DFT results

We ran PET-OMat-S (machine-learned potential) on Ca2MgCdSi4O12 (C2) and found that its mixing enthalpy with respect to C2/c CaMgSi2O6 and C2/c CaCdSi2O6 is 6.568 meV atom⁻¹.